Computed values

Within HSE06 hybrid DFT, a defect pair of an arsenic substitutional on nitrogen and a manganese substitutional on gallium in gallium mononitride (charge +1, spin 3/2, about Cs symmetry, nucleus: Mn with 3 N at 1.89 to 1.90 Å and 1 As at 2.28 Å, part of the defect and with the most spin) (remark: not checked against measurements) is found to have a ⁵⁵Mn quadrupole coupling constant C$_{Q}$ of -73.8 MHz and an EFG asymmetry parameter η of 0.63.